First-principles data

formula	symmetry	functional	shear modulus [GPa]	Young's modulus [GPa]
Zn16SbSe15	Cm, monoclinic	PBEsol	21	56
Hf4C3N	I4/mmm, tetragonal	r²SCAN	208	491
CsMo3Se3	P6_3/m, hexagonal	r²SCAN	17	43
AgCd32Be7Te40	I-4	r²SCAN+rVV10	14	38
La5Ge3N	I4/mcm	r²SCAN+rVV10	35	83
LiNi2P2	I4/mmm, tetragonal	r²SCAN	48	129
LiScSb	P4/nmm, tetragonal	r²SCAN+rVV10	44	106
ZrNb7Ga24	P4/mmm, tetragonal	r²SCAN	99	237